Simulation summary

With r2SCAN+rVV10+SOC, we obtain for Ba$_2$MgTe$_2$Cl$_2$ in I4/mmm, #139 a hole mass (harmonic mean over directions) of 0.495 m_e.
Calculations on InGa$_3$Al$_2$N$_6$ in P$\bar{4}$m2, #115 with r2SCAN yield a density of 5.462 g/cm³, a mean distance to the nearest neighbour of 1.943 Å, a lattice constant a of 3.208 Å, a lattice constant c of 13.65 Å and a mean distance from the In site to its 4 nearest neighbours of 2.127 Å.
Calculations on HfRhPtAu in Pmmm, #47 with PET-OMAD-S (machine-learned potential) yield a shear modulus (Hill average) of 101.8 GPa, a Young's modulus (Hill average) of 263.4 GPa, a Poisson's ratio (Hill average) of 0.293, a longitudinal speed of sound in a polycrystal of 4.440 km/s, a transverse speed of sound in a polycrystal of 2.402 km/s and an elastic Debye temperature of 317.8 K.
Calculations on zinc-blende CaO with AFQMC yield a bulk modulus of 77 GPa. When CaO (rock salt, Fm-3m) is measured, the bulk modulus is 117 GPa (298 K, adiabatic, pulse ultrasonics).